Simulation summary

Compound & System & Method & Remark & I_IR per cell (in-plane, x + y) [km/mol] \\
\hline
hydroxylated α-cristobalite SiO2(101) (single silanols, 4.9 OH/nm²) & band of the Si-O stretch of OH bonded to Si (2 modes per cell) at the reacting site before the step O-Ru(C5H5)* + H2O + H2O → O-Ru(OH)* + CpH + H2O (earlier: RuCp2 binds at O-H and loses Cp as CpH), 1.6 nm² cell & GGA-PBEsol & not checked against measurements; rough, from few k-points & 360 \\